Simulation summary

Ta₂Nb₄AsP₅ (Cm, no. 8)
functional: PET-MAD-S 1.6 (machine-learned potential)
formation enthalpy: -1.02 eV/atom